Calculated properties

Formula  Space group  Theory  Remark  E_f [eV per atom]
AgCu7  Fm-3m, no. 225  MS2  doubtful: it includes the strain energy of another functional's geometry  0.1
Na3InP2  Ibam, no. 72  MACE-MPA-0 (machine-learned potential)  -  -0.4
Ag3AlGa2O6  C2/m  HSE06 hybrid DFT  -  -1.4
Ti6SiSn2  P-62m, no. 189  r2SCAN meta-GGA  -  -0.5
Hf2TiV6Mn3  Immm, no. 71  AM05  doubtful: it includes the strain energy of another functional's geometry  -0.1
SrPb3O4  I4mm, no. 107  SevenNet-0 (machine-learned potential)  doubtful: it includes the strain energy of another functional's geometry  -1.5
SnSc2Te4  R-3m, no. 166  r2SCAN+rVV10  -  -1.0
BeHg3S4  I-42m, no. 121  MACE-MPA-0 (machine-learned potential)  -  -0.3
TiNb2WP4  Pmm2, no. 25  DFT (PBEsol)  -  -1.0
SrMgSe2  R-3m, no. 166  PET-OMat-S (machine-learned potential)  -  -1.6
MoPt2Ag  P4/mmm, no. 123  RPA@r2SCAN  doubtful: it includes the strain energy of another functional's geometry  -0.2
HfTaNi6  P-6m2, no. 187  PET-OMat-S (machine-learned potential)  -  -0.4
TaSnSSe3  P3m1  r2SCAN+SOC  doubtful: it includes the strain energy of another functional's geometry  -0.5
Sc2ZrPd3  P4/mmm, no. 123  MACE-MPA-0 (machine-learned potential)  -  -0.8
RbCu3Se2  P-3m1, no. 164  DFT (PBEsol)  -  -0.4
MoRu5Si4  P4/mmm  AM05  -  -0.6